Computed values

Nb3W6TaMo2 [Immm]
functional: SCAN+rVV10
mean density of states in a window of roughly ±0.4 eV centred on E$_F$: 0.446 states/eV per atom
mixing energy relative to NbW$_2$Mo and NbW$_2$Ta in the Immm structure: -7.102 meV/atom

BaCd$_2$K$_2$Te$_4$(010) surface [#12], 9.2 Å thick layer
functional: hybrid DFT (HSE06)
ionisation energy: 4.22 eV

Co3Pt4Ni2 [C2/m]
functional: EAM (force field)
lowest q = 0 optical phonon frequency ν$_{opt}$ (minus sign if imaginary): 67.42 cm⁻¹

RuCuSn4 [Fmmm]
functional: DFT-PBEsol
mean density of states in a window of roughly ±0.4 eV centred on E$_F$: 0.385 states/eV per atom

TaTi5 [P6/mmm]
functional: EAM (force field)
Debye temperature derived from elastic moduli: 286.6 K

Ti5Si [Cmmm], (100) surface, 5.9 Å film
functional: HISS
calculated band gap: 0.00 eV

Ta$_2$Te$_3$ [#11], two-dimensional crystal, 1L nanosheet
functional: DFT (LDA)
remark: doubtful
mean density of states in a window of roughly ±0.2 eV centred on E$_F$: 0.309 states/eV per atom

langasite-type Al$_3$Ca$_3$O$_{14}$Si$_2$Ta
functional: DFT (r2SCAN)
lattice parameter a: 8.021 Å
unit cell dimension c: 4.909 Å

Ni$_5$Ru [#59]
functional: DFT (r2SCAN)
ΔE$_f$: 0.06 eV per atom

Mn$_4$NbZr [#164]
functional: DFT-PBEsol
ΔE$_f$: -0.21 eV per atom

BeMgSe$_2$(110) surface [#122], 4.0 Å thick layer
functional: DFT (LDA)
remark: doubtful: it includes the strain energy of another functional's geometry
specific surface energy: 0.50 J/m^2

ZrS [P4/nmm], (100) surface, 16.1 Å film
functional: DFT-PBEsol
work function Φ: 3.38 eV

Al$_4$Ir$_5$Ta [#123], neutral Al-on-Ir antisite defect (AlIr) (8-fold site), 40-atom simulation cell
functional: SCAN+rVV10
mean density of states in a window of roughly ±0.4 eV centred on E$_F$: 0.219 states/eV per atom

BiPd$_5$Zn [#123], Sb-for-Bi substitution (SbBi), 1 out of 4
functional: hybrid DFT (HSE06)
mean density of states in a window of roughly ±0.4 eV centred on E$_F$: 0.294 states/eV per atom

CaHfIr [#129]
functional: r2SCAN+SOC
remark: doubtful: it includes the strain energy of another functional's geometry
ΔE$_f$: -0.67 eV per atom

O$_4$VY [#141], Ga-for-vanadium substitution (Ga$_{V}$), 1 out of 8
functional: hybrid DFT (HSE06)
calculated largest energy gap near the Fermi level: 3.049 eV
calculated electronic gap between occupied and empty levels: 0.435 eV
total magnetization of the cell: 2 μ_B
highest spin magnetic moment among all atomic sites: 0.425 μ_B
expt.: undoped O4VY (I41/amd): band gap 3.7 eV (host lattice of activated phosphor)

CuZn$_8$(100) surface [#139], 8.0 Å thick layer
functional: DFT (r2SCAN)
remark: doubtful
mean density of states in a window of roughly ±0.2 eV centred on E$_F$: 0.363 states/eV per atom

ordered HfS$_{1.5}$Se$_{0.5}$ [#156], neutral H in an interstitial position (H$_{i}$), 24-atom simulation cell
functional: r2SCAN+D3(BJ)
maximum atomic displacement in the host lattice: 0.108 Å

Fr2VOF5 [I4mm], N substituting for O, 1 in 4
functional: DFT (r2SCAN)
lattice parameter a: 6.420 Å
unit cell dimension c: 9.419 Å
change in average atomic volume: 0.322 %

N$_6$Ti$_4$VZr [#1], neutral vacant Ti site (Va$_{Ti}$) (site 3 of 4), 36-atom simulation cell
functional: DFT-PBEsol
mean density of states in a window of roughly ±0.4 eV centred on E$_F$: 0.406 states/eV per atom

Ba$_2$CaO$_4$Sr [#10], neutral vacant Ba site (VBa) (site 1 of 2), 32-atom simulation cell, with respect to the elemental phases
functional: hybrid DFT (HSE06)
remark: doubtful: it includes the strain energy of another functional's geometry
formation enthalpy: 6.54 eV

Na2PbMnCl6 [R3], Cr substituting for Mn, 1 in 4
functional: SOGGA
total magnetization of the cell: 19 μ_B
highest spin magnetic moment among all atomic sites: 4.397 μ_B

AgCl, film with its surfaces parallel to the (001) planes, roughly 8 angstroms thick
functional: BLYP
ionisation energy: 5.18 eV

SbSe$_4$Ti, neutral vacant Sb site (VSb) in a sheet, 36-atom simulation cell
functional: vdW-DF3-opt1
mean density of states in a window of roughly ±0.4 eV centred on E$_F$: 0.334 states/eV per atom

AuHfIn(11$\bar{2}$0) surface [#187], 11.7 Å thick layer
functional: hybrid DFT (HSE06)
work function Φ: 4.40 eV

MgPdZr [#157], neutral vacant Pd site (VPd) (9-fold site), 27-atom simulation cell
functional: DFT (r2SCAN)
remark: doubtful: the average over energy may be far from the value at the Fermi level itself, and can even change the other way
mean density of states in a window of roughly ±0.4 eV centred on E$_F$: 0.815 states/eV per atom

Ag$_8$In$_2$Mg(100) surface [#12], 7.2 Å thick layer
functional: SevenNet-0 (machine-learned potential)
specific surface energy: 0.61 J/m^2

O$_2$SnV(11$\bar{2}$0) surface [#166], 6.1 Å thick layer
functional: DFT-PBEsol
remark: doubtful: the cells may be in different spin or electronic states, so their differences needn't come from the stated change
work function Φ: 4.13 eV

V2GaC MAX phase (10-10) surface, 5.0 Å film
functional: r2SCAN+SOC
work function Φ: 4.49 eV

BBiCaS$_4$ [#12], two-dimensional crystal, 1L nanosheet
functional: DFT (LDA)
electron effective mass: 0.36 m_e

MgZn4Se4Te [Imm2], (010) surface, 4.1 Å film
functional: HSE12
calculated band gap: 3.27 eV

Mo$_6$NbV$_2$W$_3$(010) surface [#65], 9.4 Å thick layer
functional: hybrid DFT (HSE06)
mean density of states in a window of roughly ±0.2 eV centred on E$_F$: 0.665 states/eV per atom